Simulation summary

| Formula | System | Theory | Remark | Tilt of the tails from the surface normal [degrees] |
|---|---|---|---|---|
| pristine (0001) facet of Co | ordered monolayer of the alkyne C12H5F17 (R-C≡CH → RCC* + ½ H2, R = 1H,1H,2H,2H-perfluorodecyl), coverage 2.72 molecules nm⁻², 1 per surface cell | rev-vdW-DF2 | this kind of calculation missed its lab check; such tilts were far too large | 46 |
| clean AlN(10-10) surface | ordered monolayer of the carboxylic acid C12H22O2 (R-COOH → RCOO* + H*, R = undec-10-enyl, H* on a surface anion), coverage 3.24 molecules nm⁻², 1 per surface cell | rev-vdW-DF2 | this kind of calculation missed its lab check; such tilts were far too large | 53 |
| pristine (110) facet of Cu | ordered monolayer of the amine C6H7N (R-NH2 → RNH2*, R = phenyl), coverage 3.72 molecules nm⁻², 1 per surface cell | rev-vdW-DF2 | this kind of calculation missed its lab check; such tilts were far too large | 43 |
| clean RuAl(110) surface | ordered monolayer of the alcohol C12H26O (R-OH → RO* + ½ H2, R = dodecyl), coverage 3.99 molecules nm⁻², 1 per surface cell | rev-vdW-DF2 | this kind of calculation missed its lab check; r2SCAN+rVV10's magnetism here may be an artefact; such tilts were far too large | 45 |
| pristine (111) facet of Al | ordered monolayer of the phosphonic acid C12H27O3P (R-PO(OH)2 → RPO3* + H2, R = dodecyl), coverage 4.84 molecules nm⁻², 1 per surface cell | rev-vdW-DF2 | this kind of calculation missed its lab check; such tilts were far too large; the molecules pull a cation off the surface, and may etch it | 35 |
| bare m-ZrO2(001) surface | ordered monolayer of the amine C10H6F17N (R-NH2 → RNH2*, R = 1H,1H,2H,2H-perfluorodecyl), coverage 1.86 molecules nm⁻², 1 per surface cell | rev-vdW-DF2 | this kind of calculation missed its lab check; such tilts were far too large | 64 |
| uncoated rutile-phase SnO2(110) | ordered monolayer of the amine C10H6F17N (R-NH2 → RNH2*, R = 1H,1H,2H,2H-perfluorodecyl), coverage 2.33 molecules nm⁻², 1 per surface cell | rev-vdW-DF2 | this kind of calculation missed its lab check; sensitive to the slab's thickness; such tilts were far too large | 56 |
| hydroxylated α-Al2O3(1-102), with 4.1 terminal OH and 4.1 bridging OH per nm² | ordered monolayer of the aminosilane C22H49NSi (O-H* + R-SiMe2(NMe2) → O-SiMe2R* + HNMe2, R = octadecyl), 2.05 molecules per nm², 1 per cell | rev-vdW-DF2 | this kind of calculation missed its lab check; such tilts were far too large | 68 |
| bare Nb(110) | ordered monolayer of the thiol C12H26S (R-SH → RS* + ½ H2, R = dodecyl), 4.34 molecules per nm², 1 per cell | rev-vdW-DF2 | this kind of calculation missed its lab check; such tilts were far too large | 38 |
| uncoated θ-TaN(0001) whose outermost layer is Ta | ordered monolayer of the phosphonic acid C12H27O3P (R-PO(OH)2 → RPO3H* + ½ H2, R = dodecyl), coverage 3.36 molecules nm⁻², 1 per surface cell | rev-vdW-DF2 | this kind of calculation missed its lab check; such tilts were far too large; a packing that reacted further is lower, so the layer may not last | 53 |
| bare GaN(10-10) | ordered monolayer of the phosphonic acid C7H9O3P (R-PO(OH)2 → RPO3H* + H*, R = benzyl, H* on a surface anion), 3.04 molecules per nm², 1 per cell | rev-vdW-DF2 | this kind of calculation missed its lab check; such tilts were far too large; protons moved, so the layer isn't quite the equation's product | 65 |
| diamond(111), with one H on each top C atom | ordered monolayer of the alkene C14H28 (C-H* + R-CH=CH2 → C-CH2CH2R*, R = dodecyl), 4.56 molecules per nm², 1 per cell | rev-vdW-DF2 | this kind of calculation missed its lab check; such tilts were far too large | 38 |